DFT results

SnN$_{3}$Cl (P2$_{1}$/m)
functional: PBEsol
lowest zone-centre optic mode frequency (negative when imaginary): -27.14 1/cm
average high-frequency dielectric constant: 6.124
polarization-averaged long-wavelength refractive index: 2.475